Calculated properties

- Ca2Re8BeB7 (Cm): r²SCAN mass per unit volume 11.80 g/cc, cohesive energy (E_coh) 6.50 eV atom⁻¹, density of states at the Fermi level 0.366 per eV per atom
- tetragonal BaHo₂PdO₅ (P4/mbm, tetragonal): r²SCAN mass per unit volume 8.85 g/cc
- tetragonal InAlN₂ (P-4m2, tetragonal): r²SCAN mass per unit volume 5.51 g/cc, energy relative to competing phases 81 meV atom⁻¹, cohesive energy (E_coh) 4.68 eV atom⁻¹
- Y2Sb2B3N3Te6 (P3): rev-vdW-DF2 mass per unit volume 5.22 g/cc, energy relative to competing phases 32 meV atom⁻¹
- monoclinic ZnSc₈Ti₉N₁₈ (C2/m, monoclinic): r²SCAN mass per unit volume 4.99 g/cc, energy relative to competing phases 19 meV atom⁻¹, cohesive energy (E_coh) 6.44 eV atom⁻¹, density of states at the Fermi level 0.30 per eV per atom
- monoclinic KTl₅O₃ (P2/m, monoclinic): r²SCAN mass per unit volume 8.50 g/cc, cohesive energy (E_coh) 3.00 eV atom⁻¹
- rhombohedral ThMgAsN (R-3m, rhombohedral): r²SCAN mass per unit volume 6.89 g/cc, energy relative to competing phases 97 meV atom⁻¹, cohesive energy (E_coh) 5.22 eV atom⁻¹
- cubic La₃ThP₄ (Pm-3m, cubic): r²SCAN mass per unit volume 5.92 g/cc, energy relative to competing phases 16 meV atom⁻¹, cohesive energy (E_coh) 5.73 eV atom⁻¹, density of states at the Fermi level 0.24 per eV per atom